Simulation summary

Al5GaN6 (space group P31m) by PET-OMat-S (machine-learned potential) => single-crystal elastic constant C44 109.8 GPa, isotropic Poisson ratio (VRH) 0.234, calculated Vickers hardness (empirical relation) 18.38 GPa, longitudinal wave velocity of the polycrystalline aggregate 9.746 km/s, transverse wave speed c_T in a polycrystalline solid 5.740 km/s, Debye temperature (elastic) 856.5 K
ZrMo2ReS8 (space group P3m1) by optB88-vdW (remark: doubtful: it includes the strain energy of another functional's geometry) => formation energy -0.99 eV/atom